DFT results

HSE06 ΔSCF on r2SCAN+rVV10 geometries predicts that a surface Zr atom (bonded to 6 O and H; 1.1 Å below the adsorbate-free surface's top heavy atom) beside intact adsorbed SiH3(NiPr2) on bare monoclinic ZrO2(-111) (coverage 0.75 per nm²) (remark: its lab check passed, but had no case like this; its calibration, in a metal, may not carry over; less sure for a transition metal in a compound) has a Zr 3d5/2 binding energy (referenced to the vacuum level of the adsorbate-free surface, calibrated to one measured line) of 186.79 eV.